Computed values

Compound  System  Method  Remark  Infrared intensity (per cell, field normal to the surface) [km/mol]
hydroxylated (101) face of α-cristobalite SiO₂ with 4.9 OH nm⁻² present as single silanols  band of the O-H stretch of weakly hydrogen-bonded OH bonded to Hf and Si (one mode per cell) at the reacting site after the step O-HfI3* + H2S → O-HfI2(SH)* + HI (earlier: HfI4 binds at O-H and loses I as HI), cell covering 1.6 square nanometres  PBEsol  not checked against measurements; the product may have lower forms  1.5